DFT results

r²SCAN+D3(BJ) run on monoclinic C₁₂H₁₂S₄ (P2₁/c) finished: smallest first-neighbour distance of carbon = 1.089 Å, maximum distance from C to its first-shell neighbors = 1.493 Å
rVV10 run on monoclinic C₁₂H₂₀CoN₂O₁₂ (C2/m) finished: smallest first-neighbour distance of carbon = 1.086 Å, maximum distance from C to its first-shell neighbors = 1.508 Å
r2SCAN meta-GGA run on monoclinic Ti₆C₃S₂ (C2/m) finished: smallest first-neighbour distance of carbon = 2.088 Å, maximum distance from C to its first-shell neighbors = 2.168 Å
r2SCAN meta-GGA run on monoclinic V₂Cr₂C₃ (vanadium chromium carbide) (C2/m) finished: smallest first-neighbour distance of carbon = 1.938 Å, maximum distance from C to its first-shell neighbors = 2.062 Å